Calculated properties

Nb10PbSi (C2/m)
functional: SevenNet-0 (machine-learned potential)
formation energy from the elements: -0.01 eV/atom

PtPdSi (F4̄3m)
functional: LDA
formation energy from the elements: -0.70 eV/atom

SiSe₂ (P2₁/c)
functional: r2SCAN+D3(BJ)
formation energy from the elements: -0.51 eV/atom
experiment: SiSe2 (phase not stated): formation enthalpy = -177.6 kJ/mol (single crystal, 298.15 K, fluorine combustion calorimetry)

ordered In₀.₇₅Ga₀.₂₅Sb₀.₂₅As₀.₇₅ (P3m1)
functional: r2SCAN
formation energy from the elements: -0.30 eV/atom

Pt₂RhCu₃ (P4/mmm)
functional: MACE-MPA-0 (machine-learned potential)
formation energy from the elements: -0.04 eV/atom

ZrCuGe (P4/nmm)
functional: r2SCAN
formation energy from the elements: -0.65 eV/atom

NaScW₂O₈ (I4̄)
functional: PBEsol
formation energy from the elements: -2.47 eV/atom

Sr2Ga2Al2TeS7 (Cm)
functional: WC
formation energy from the elements: -1.25 eV/atom

InAl3AsP3 (R3m)
functional: PET-OMAD-S (machine-learned potential)
formation energy from the elements: -0.43 eV/atom

Ba₂CuPtGe₆ (Amm2)
functional: MACE-MPA-0 (machine-learned potential)
formation energy from the elements: -0.49 eV/atom

Sc₂RuSn (P4/mmm)
functional: HSE06
remark: doubtful: it includes the strain energy of another functional's geometry
formation energy from the elements: -0.73 eV/atom

AgAu₅Cd₂ (I4/mmm)
functional: PBEsol
formation energy from the elements: -0.14 eV/atom

Ta₃Ga (P4/mmm)
functional: r2SCAN+SOC
formation energy from the elements: -0.19 eV/atom

LuCuSn (P63mc)
functional: PBEsol
formation energy from the elements: -0.59 eV/atom

ordered YIn₀.₅Al₀.₅ (Amm2)
functional: HSE06
remark: doubtful: it includes the strain energy of another functional's geometry
formation energy from the elements: -0.55 eV/atom

ordered Cd₀.₂₅Hg₀.₇₅Se₀.₅S₀.₂₅Te₀.₂₅ (Cm)
functional: PET-OMAD-S (machine-learned potential)
formation energy from the elements: -0.25 eV/atom

RbRhSe₂ (R3̄m)
functional: r2SCAN-L
formation energy from the elements: -0.80 eV/atom

Na₂AgSn (F4̄3m)
functional: PBEsol
formation energy from the elements: -0.14 eV/atom

Nb₂Ru₅Ir (Amm2)
functional: r2SCAN+D3(BJ)-ATM
formation energy from the elements: -0.24 eV/atom

RbTlAu₂I₄ (I222)
functional: PBEsol+D3(BJ)
remark: doubtful: it includes the strain energy of another functional's geometry
formation energy from the elements: -0.66 eV/atom

AgTlGeBr₆ (P312)
functional: r2SCAN+SOC
formation energy from the elements: -0.68 eV/atom

CuCoP (P4/nmm)
functional: SOGGA
formation energy from the elements: -0.41 eV/atom

ordered In₀.₇₅Ga₀.₂₅As₀.₂₅Sb₀.₇₅ (Pm)
functional: LDA
formation energy from the elements: -0.09 eV/atom

Au₂O₃ (Fdd2)
functional: PBEsol
formation energy from the elements: -0.13 eV/atom
experiment: formation enthalpy = -3 kcal/mol